Ca5Mg4O24V6 (13-1) (#5) by r²SCAN -> specific surface energy 0.8 J/m²
F2Mn (#60) by r2SCANh -> E_f -3.0 eV/atom; vs experiment: F2Mn (P42/mnm): formation enthalpy = -795 kJ/mol (single crystal, 298 K)
O3Ti2 (001) (#71) by r²SCAN -> work function φ 3.0 eV; vs experiment: O3Ti2 (R-3c): work function = 3.9 eV (single crystal, (10-12) face, UHV cleaved)
BiCo2S2Sb (#4) by HSE -> calculated bandgap energy 1.1 eV
CdMgNiO4 (#74) by the study of doping limits (r2SCAN, against HSE06's band edges) -> n-type Fermi-level limit below EC -0.28 eV
Hg3Na2Sc2 (#139) by r2SCAN+rVV10 -> mean atomic volume 24 A^3/atom
AlF6RbZn (#74) by HSE -> calculated bandgap energy 7.4 eV
TlNb2O5 (Pnma) by r²SCAN -> mean atomic volume 15 A^3/atom
BrF15Pd8 (#146) by r2SCAN0 -> calculated bandgap energy 3.8 eV
δ-CW, neutral point defect V_C, carbon chemical potential at its upper limit by r²SCAN -> defect formation energy 2.6 eV
Ba3Ge2S2 (#13) by HSE -> calculated direct gap Eg^dir 0.54 eV, calculated SOC-corrected band gap 0.49 eV
Be2GeTe4 (100) (#82) by r2SCAN+rVV10 -> specific surface energy 0.5 J/m²